crystal & space group & case & method & remark & result \\
\hline
Br-covered Ru(10$\bar{1}$0) at a coverage of 13.1 Br atoms/nm², starting from the clean surface & - & reaction HBr(g) → Br(surface) + 1/2 H2(g), surface area of 0.92 nm² per cell & RPBE//r2SCAN+rVV10 & r2SCAN+rVV10 missed its lab check; a rebuilt layer, which a real surface needn't reach; its electronic state is in doubt; r2SCAN+rVV10's magnetism here may be an artefact & mean reaction energy (from zero up to this coverage) -0.49 eV \\
InGaZnO$_{4}$ (amorphous, 6.9 surface OH per nm²) & - & Mo atom (in F4Mo; bonded to 4 F, and to 2 O of the surface) of the adsorbed product of the step O-H* + O-MoF5* → (O)2MoF4* + HF (earlier: MoF6 binds at O-H and loses F as HF), areal coverage of 0.86 per square nanometer & r2SCAN on r2SCAN+rVV10 geometries & one small patch, and a learned potential made the glass; the surface is metastable, as it has a lower form; the product may have lower forms; less sure, as electrons probably drifted into a level that the hole pulls down & Bader charge of Mo (with the core hole, counting its charge) 2.63 e; adsorbate's gain of Bader electrons with the core hole (which overstates the charge transfer) 0.93 \\
baddeleyite (ZrO$_{2}$) & - & Mn$_\text{Zr}$, charge 0, spin 3/2, about C1 symmetry, nucleus: O with 1 Mn at 1.84 Å and 2 Zr at 2.10 to 2.18 Å, 1.84 Å from the atom with the most spin & r2SCAN on HSE06 geometries & - & quadrupole coupling eQVzz/h of ¹⁷O -4.38 MHz; net spin on the atom (in its Voronoi cell) 0.043 electrons \\
the aqueous cleavage of the Si-O bond of Si(OSiH3)(OH)F-OSiH3 (a cluster model of SiO2) by two HF & - & 3 further explicit waters, etchant at 1 mol/L, its parts already together, associative path & r2SCAN-D4/SMD//B3LYP-D4 & this method missed its lab check & Gibbs energy of the product complex relative to the separated reactants (25 °C) 6.5 kJ/mol \\
elementary step MoI$_{4}$* → MoI$_{3}$* + I* on tetragonal MoSi$_{2}$(112) (Si termination) with N(CH$_{3}$)$_{2}$ pre-adsorbed at 4.0 per nm² & - & in-plane cell area 1.24 nm² & rev-vdW-DF2 & this method missed its lab check on clean surfaces' barriers; the saddle has no imaginary mode on a rigid slab; the layer rearranges into a higher form than its reference, and a lower one may exist & energy of the transition state relative to the gas-phase reactant 0.33 eV \\
H atom transfer from adsorbed CH$_{3}$N(CH$_{3}$)CH$_{2}$CH$_{2}$NCH$_{2}$ to the Al-terminated Ni$_{2}$Al$_{3}$(10$\bar{1}$1) surface, leaving CH$_{3}$N(CH$_{3}$)CH$_{2}$CH$_{2}$NCH* & - & - & rev-vdW-DF2 & this method missed its lab check & activation barrier from the adsorbed reactant 0.73 eV; energy of the transition state relative to the gas-phase reactant -2.42 eV \\
gas-phase cleavage of WF$_{5}$(NiPr$_{2}$)⁺ into WF$_{5}$ and the rearranged NiPr$_{2}$⁺ cation & - & - & ωB97M-V//ωB97X-D3(BJ) & not checked against measurements; the ion is at best metastable & dissociation energy at 0 K -1.38 eV \\
zinc-blende GaAs & F-43m & Pd on Ga's site, charge -1, spin 1, about C3v symmetry, nucleus: Ga with 4 As at 2.42 to 2.46 Å, 4.09 Å from the atom with the most spin, mean of 3 alike & r2SCAN on HSE06 geometries & the ground state is unsure; sensitive to the k-mesh; rough, as it's sensitive to the k-mesh; the isotropic part lacks core polarization; in a test radical the isotropic part was over 25% off the all-electron value & isotropic ⁶⁹Ga hyperfine coupling a -12.6 MHz; axial ⁶⁹Ga hyperfine coupling b (A∥ = a + 2b) -0.19 MHz \\